{"formula": "orthorhombic TaVN2", "sg": "Amm2", "xc": "r²SCAN+rVV10", "remark": "doubtful: it includes the strain energy of another functional's geometry", "heat of formation [eV per atom]": -1.40}
{"formula": "orthorhombic ZrTiGe2Si2", "sg": "F222", "xc": "DFT-PBE", "heat of formation [eV per atom]": -0.48}
{"formula": "trigonal TiWC", "sg": "P3m1", "xc": "DFT-PBEsol", "remark": "doubtful: it includes the strain energy of another functional's geometry", "heat of formation [eV per atom]": -0.53}
{"formula": "monoclinic Li8H6O6BrCl", "sg": "Pm", "xc": "r²SCAN+D3(BJ)", "remark": "doubtful: it includes the strain energy of another functional's geometry", "heat of formation [eV per atom]": -1.72}
{"formula": "orthorhombic Ta3B4", "sg": "Immm", "xc": "DFT-PBE", "remark": "doubtful: it includes the strain energy of another functional's geometry", "heat of formation [eV per atom]": -0.77}
{"formula": "cubic Na2SbNbO6", "sg": "Fm-3m", "xc": "DFT-r2SCAN", "remark": "doubtful: it includes the strain energy of another functional's geometry", "heat of formation [eV per atom]": -2.24}
{"formula": "trigonal Tl2TiF6", "sg": "P-3m1", "xc": "DFT-PBEsol", "heat of formation [eV per atom]": -2.75}
{"formula": "tetragonal SrMgHf2O6", "sg": "I-42m", "xc": "DFT-PBEsol", "heat of formation [eV per atom]": -3.27}
{"formula": "tetragonal Sn2Si5C", "sg": "P-42m", "xc": "DFT-PBEsol", "heat of formation [eV per atom]": 0.36}
{"formula": "monoclinic ordered Bi2S1.5Te1.5", "sg": "C2/m", "xc": "PBE+D3(BJ)", "heat of formation [eV per atom]": -0.30}
{"formula": "Th2SiGeO8", "sg": "I-4m2", "xc": "DFT (LDA)", "remark": "doubtful: it includes the strain energy of another functional's geometry", "heat of formation [eV per atom]": -3.45}
{"formula": "monoclinic BiTaSe4", "sg": "P2/m", "xc": "DFT (LDA)", "remark": "doubtful: it includes the strain energy of another functional's geometry", "heat of formation [eV per atom]": -0.49}
{"formula": "rhombohedral Sc2SeTe2", "sg": "R-3m", "xc": "PBE+D3(BJ)", "heat of formation [eV per atom]": -1.35}
{"formula": "tetragonal ordered PbSi1.5Ge2.5", "sg": "I-4m2", "xc": "DFT-PBE", "remark": "doubtful: it includes the strain energy of another functional's geometry", "heat of formation [eV per atom]": 0.20}
{"formula": "monoclinic W4S3Se4Te", "sg": "Cm", "xc": "r²SCAN+D3(BJ)", "heat of formation [eV per atom]": -0.66}
{"formula": "monoclinic VWSi4", "sg": "C2/m", "xc": "PET-OMAD-S (machine-learned potential)", "heat of formation [eV per atom]": -0.50}